formula; symmetry; case; theory; remark; calculated band gap [eV]
MgPb4S2Se3; R3m; (11-20) surface, 6.2 Å film; HISS+SOC; doubtful: the cells may differ in a second way, such as a distortion that only some of them made, so their differences needn't come from the stated change; 1.0